Computed values

PBE+D3(BJ) predicts that monoclinic Se6SnTiW [Cm] has a density of states within about 0.2 eV of the Fermi level of 0.422 states/eV per atom.